Al3Ga3P4As2 (Cm, #8), 1 + 1 superlattice by PBEsol+D3 → heat of formation -0.44 eV atom⁻¹
BiSbSeTe2, nanosheet by r2SCAN+rVV10 (remark: doubtful: it includes the strain energy of another functional's geometry) → heat of formation -0.21 eV atom⁻¹
ordered Ba0.5Sr0.5Te0.25Se0.75 (P4/mmm, #123), 1 + 1 superlattice by PET-OMat-S (machine-learned potential) → heat of formation -1.94 eV atom⁻¹
Au2CuPdIn3Sn (Pmm2, #25), 3 + 3 superlattice by r2SCAN+SOC (remark: doubtful: it includes the strain energy of another functional's geometry) → heat of formation -0.21 eV atom⁻¹
NbMoTiVSi4 (Pmm2, #25), 2 + 2 superlattice by GGA-PBE (remark: doubtful: it includes the strain energy of another functional's geometry) → heat of formation -0.32 eV atom⁻¹
In6P5As (Cm, #8) by rSCAN (remark: doubtful: it includes the strain energy of another functional's geometry) → heat of formation -0.38 eV atom⁻¹
NiNbMo2 (Fm-3m, #225) by RPBE (remark: doubtful: it includes the strain energy of another functional's geometry) → heat of formation 0.21 eV atom⁻¹
ZrSnHf2O8 (Cmmm, #65), 1 + 1 superlattice by GGA-PBE → heat of formation -3.02 eV atom⁻¹